Calculated properties

RuTi on amorphous SiO2
functional: r²SCAN
remark: a learned potential made the glass
unrelaxed work of separation: 2.296 J m⁻²